Calculated properties

Fd-3m Si_(1−x)Mn_x with x = 0.781% (3.9×10²⁰ substitutional Mn atoms per cm³) (neutral dopants in a periodic supercell, undoped r2SCAN lattice parameters, without SOC) was studied in r2SCAN (remark: not checked against measurements; the valence band edge is ill-defined), where its calculated E − E_VBM of the second-lowest majority-spin impurity band in the gap, band average equals 0.49 eV, its calculated bottom of the second majority-spin impurity band from the bottom of the gap, above the valence-band edge equals 0.31 eV, its calculated E_top − E_VBM of the second-lowest majority-spin impurity band in the gap equals 0.67 eV, its fractional occupancy of the second-lowest impurity band in the band gap, majority spin equals 5 %, its Mn-projected weight of the second-lowest majority-spin impurity band within the bandgap equals 27 % and its projection of the second-lowest majority-spin in-gap impurity band onto the atoms adjacent to Mn equals 26 %.
MgZnO2:Mo (Pmc2₁, No. 26) with Mo substituting for 3.12% of the Mg (6.6×10²⁰ cm⁻³) (ordered alloy, periodic array of neutral dopants, at the undoped r2SCAN lattice, site symmetry 1, no spin-orbit coupling) was studied in TASK on r²SCAN geometries (remark: not checked against measurements; another form is close in energy, and other methods may prefer it; dopant states pin the Fermi level, so the carrier count is an estimate), where its calculated E − E_VBM of the second-lowest majority-spin impurity band in the gap, band average equals 2.49 eV, its calculated bottom of the second majority-spin impurity band from the bottom of the gap, above the valence-band edge equals 2.49 eV, its calculated E_top − E_VBM of the second-lowest majority-spin impurity band in the gap equals 2.49 eV, its fractional occupancy of the second-lowest impurity band in the band gap, majority spin equals 100 %, its Mo-projected weight of the second-lowest majority-spin impurity band within the bandgap equals 77 % and its projection of the second-lowest majority-spin in-gap impurity band onto the atoms adjacent to Mo equals 16 %.